Calculated properties

Task: estimate the vdW-DF-C09 result for the point defect v_Hf⁰ (site 1 of 3) in ordered Hf₀.₇₅Zr₀.₂₅Se₂ (P2/m) (relative to the pure elements, supercell of 24 atoms) (remark: doubtful: it includes the strain energy of another functional's geometry).
Answer: ΔEf 6.94 eV

Task: estimate the RPBE result for the point defect v_Tl⁰ in ZnTlGaO₄ (zinc thallium gallium oxide) (R3m) (relative to the pure elements, supercell of 28 atoms).
Answer: ΔEf 5.77 eV

Q: What does MACE-MPA-0 (machine-learned potential) give for the point defect Mg_Zn⁰ (site 1 of 5) in MgZn₅O₆ (magnesium zinc oxide) (P3m1) (relative to the pure elements, supercell of 36 atoms)?
A: The ΔEf is -2.41 eV.

Q: What does PET-OMAD-S (machine-learned potential) give for a neutral B interstitial in Pd (Fm-3m) (27-atom cell, from the pure elements)?
A: The ΔEf is -1.00 eV.

Task: estimate the LAK result for the point defect Sb_As⁰ in ordered AlAs₀.₂₅Sb₀.₇₅ (I4̄2m) (relative to the pure elements, supercell of 32 atoms) (remark: doubtful: it includes the strain energy of another functional's geometry).
Answer: ΔEf 0.86 eV

Task: estimate the DFT-LDA result for a neutral Cu interstitial in marcasite FeS2 (Pnnm) (24-atom cell, Fe-rich) (remark: doubtful: it includes the strain energy of another functional's geometry).
Answer: ΔEf 2.37 eV

Q: What does DFT (PBEsol) give for the point defect v_O⁰ in ilmenite-type MnNiO₃ (relative to the pure elements, supercell of 40 atoms)?
A: The ΔEf is 3.55 eV.

Q: What does DFT-LDA give for the point defect Se_Pb⁰ in ordered PbS₀.₅Se₀.₅ (R3̄m) (relative to the pure elements, supercell of 28 atoms) (remark: doubtful: it includes the strain energy of another functional's geometry)?
A: The ΔEf is 2.21 eV.

Q: What does DFT (PBEsol) give for the point defect Nᵢ⁰ in β-silicon nitride (N-rich limit, 28-atom supercell) (remark: doubtful: it includes the strain energy of another functional's geometry)?
A: The ΔEf is 4.74 eV.

Q: What does MACE-MPA-0 (machine-learned potential) give for a neutral Si vacancy in MoNiSi (F-43m) (24-atom cell, from the pure elements)?
A: The ΔEf is 2.68 eV.

Q: What does DFT (PBEsol) give for a neutral O interstitial in Zr2CN (R-3m) (28-atom cell, from the pure elements)?
A: The ΔEf is -0.31 eV.

Task: estimate the DFT (PBE) result for a neutral Mg vacancy in Mg3ZnO4 (Pm-3m) (32-atom cell, from the pure elements) (remark: doubtful: it includes the strain energy of another functional's geometry).
Answer: ΔEf 7.66 eV

Task: estimate the PET-OMat-S+D3(BJ) (machine-learned potential) result for the point defect v_In⁰ (site 1 of 3) in ordered In₀.₇₅Ga₀.₂₅N (P3m1) (relative to the pure elements, supercell of 32 atoms).
Answer: ΔEf 6.25 eV

Task: estimate the MACE-MPA-0 (machine-learned potential) result for the point defect Si_Hf⁰ in hafnium silicate (F4̄3m) (relative to the pure elements, supercell of 24 atoms).
Answer: ΔEf 2.77 eV

Task: estimate the DFT (PBEsol) result for the point defect P_Ga⁰ (next to 2 N and 2 P) in Ga₃Al₃NP₅ (Cm) (relative to the pure elements, supercell of 36 atoms) (remark: doubtful: it includes the strain energy of another functional's geometry).
Answer: ΔEf 1.47 eV

Q: What does PBE+D3 give for the point defect Snᵢ⁰ in ordered Sn₀.₅GeSi₁.₅N₄ (Pm) (relative to the pure elements, supercell of 42 atoms) (remark: doubtful: it includes the strain energy of another functional's geometry)?
A: The ΔEf is 3.44 eV.

Q: What does DFT (PBEsol) give for the point defect Pᵢ⁰ in skutterudite nickel triphosphide (Ni-rich limit, 32-atom supercell)?
A: The ΔEf is 2.29 eV.

Q: What does vdW-DF give for the point defect v_Mo⁰ in ordered W₀.₅Mo₀.₅S₁.₅Se₀.₅ (P3m1) (relative to the pure elements, supercell of 24 atoms) (remark: doubtful: it includes the strain energy of another functional's geometry)?
A: The ΔEf is 4.73 eV.

Q: What does PBE+D3(BJ) give for the point defect v_W⁰ in TaWS₄ (tantalum tungsten sulfide) (P6̄m2) (relative to the pure elements, supercell of 24 atoms)?
A: The ΔEf is 6.33 eV.

Q: What does rev-vdW-DF2 give for the point defect v_Se⁰ (site 1 of 6) in ordered In₀.₅Ga₀.₅Se (P3m1) (relative to the pure elements, supercell of 36 atoms)?
A: The ΔEf is 2.95 eV.

Q: What does DFT (PBE) give for a neutral O vacancy in GeO2 (P43212) (24-atom cell, O-rich)?
A: The ΔEf is 2.86 eV.

Task: estimate the SevenNet-0 (machine-learned potential) result for the point defect v_Cu⁰ in Cu-Al compound CuAl₅ (Cmmm) (Al-rich limit, 36-atom supercell).
Answer: ΔEf 0.48 eV

Q: What does DFT (r2SCAN) give for the point defect v_Sn⁰ (site 7 of 9) in ordered Sn₀.₉Si₀.₁ (Cm) (Sn-rich limit, 30-atom supercell) (remark: doubtful: it includes the strain energy of another functional's geometry)?
A: The ΔEf is 1.98 eV.

Task: estimate the DFT (PBE) result for the point defect v_Na⁰ in NaTlO₂ (sodium thallium oxide) (R3̄m) (relative to the pure elements, supercell of 28 atoms).
Answer: ΔEf 3.83 eV